Simulation summary

CH2ClHgN5 in P21/c by r2SCAN+rVV10 → elastic constant (C44) 7.7 GPa, elastic constant (C55) 45.9 GPa, elastic constant (C66) 9.7 GPa, elastic constant (C15) 32.2 GPa, elastic constant (C25) 5.2 GPa, elastic constant (C35) 28.7 GPa
Sr₂BeSi₂O₇ in No. 113 by r2SCAN shifted to the HSE06 gap → refractive index at 589 nm (across c) 1.66, refractive index at 589 nm (along c) 1.69
Sr2PtAu in P21/m by r2SCAN → unscreened plasma energy of free electrons 3.99 eV, least unscreened plasma energy over polarisations 3.14 eV, lowest plasmon 1.19 eV, width of clear window above plasmon 0.00 eV, sunlight absorbed by an opaque piece 54 %, daylight through a 10 nm film 36 %
La₃Pd₃Ga in No. 12 by r2SCAN → plasma frequency 2.72 eV, rms Fermi velocity 2.91 ×10⁵ m/s, resistivity times mean free path 21.0 ×10⁻¹⁶ Ω m², lowest plasma frequency 2.24 eV, highest plasma frequency 3.16 eV, resistivity times mean free path along best axis 16.0 ×10⁻¹⁶ Ω m²
HfTaN₃ in No. 62 by r2SCAN → elastic constant (C11) 422 GPa, elastic constant (C12) 167 GPa, elastic constant (C13) 212 GPa, elastic constant (C22) 649 GPa, elastic constant (C23) 163 GPa, elastic constant (C33) 374 GPa
LaAg(CO3)2 in C2/c by r2SCAN (remark: elastically unstable) → density 4.44 g/cm³
TlYCu₂F₈ in No. 97 by r2SCAN+U → sizes of spin moments (with spin-orbit coupling, Cu) 0.79 μB
C22H20F12HgN4P2 in P-1 by r2SCAN+rVV10 shifted to the HSE06 gap → refractive index at long wavelengths 1.70, electronic permittivity 2.89, refractive index at 589 nm 1.73, birefringence at long wavelengths 0.178, birefringence at 589 nm 0.201, Abbe number 29
orthorhombic molybdenum hemicarbide by r2SCAN → mean Bader charge (Mo) 0.79 e, mean Bader charge (C) -1.58 e
SrHf(PO₄)₂ in No. 12 by r2SCAN with spin–orbit coupling → valence spin splitting 0.00 meV, valence spin splitting coefficient α 0.00 eV Å, conduction spin splitting 0.00 meV, conduction spin splitting coefficient α 0.00 eV Å
Ca4Rh7Sb6 in Im-3m by r2SCAN → permittivity at 633 nm (ε1) -1.5, permittivity at 633 nm (ε2) 19
gold(II) sulfate (AuSO₄) in No. 61 by r2SCAN with spin–orbit coupling → valence spin splitting 0.00 meV, valence spin splitting coefficient α 0.00 eV Å, conduction spin splitting 0.00 meV, conduction spin splitting coefficient α 0.00 eV Å